DFT results

formula  system  theory  remark  result
gaseous RuCl2Br  name: bromodichlororuthenium  PBE0-D3(BJ)//ωB97X-D3(BJ)  not checked against measurements; a ground state's spin is unsure  adiabatic ionisation potential (AIP) 9.35 eV
GaMe3 adsorbed on TiN(111), with a full layer of O in the places of the next N, and H on one O in three  coverage 1.08 per nm², intact  rev-vdW-DF2  an idealized termination  length of the shortest adsorbate-to-surface Ga-O bond 2.21 angstrom
Ru(0001) (clean surface)  reaction Hf(NMe2)4 → C8H23HfN4* + H* (by C-H scission; Hf(NMe2)4 = tetrakis(dimethylamido)hafnium) at a full inhibitor layer of isopropanol (bound by iPrOH → C3H7O* + ½ H2; 3.8 per nm²), surface cell area 1.57 nm², p = 10 Pa  transition-state theory on optB88-vdW//r2SCAN+rVV10  not checked against measurements; an unconfirmed saddle; the inhibitors move aside, over an unknown barrier; with estimated vibrations  activation energy for reaction out of the adsorbed state from the Arrhenius equation at 250 °C 1.10 eV; base-10 logarithm of the unimolecular rate constant from the adsorbed state in s⁻¹ at 250 °C -1.9; log10 of the backward rate constant (s⁻¹) at 250 °C 7.3; log10 of the reaction probability at 250 °C -14.6
Mo(110) (clean surface)  reaction MoO2Cl2 → MoO2Cl2* (between the inhibitors) at a full inhibitor layer of butanal (bound by butanal → C4H7O* + ½ H2; 5.9 per nm²), surface cell area 1.54 nm², p = 10 Pa  transition-state theory on r2SCAN+rVV10  not checked against measurements; from a constrained structure, not a true saddle; other bonds change too; the top may be a constrained point on the way into the layer; with estimated vibrations  log10 of the backward rate constant (s⁻¹) at 400 °C -6.3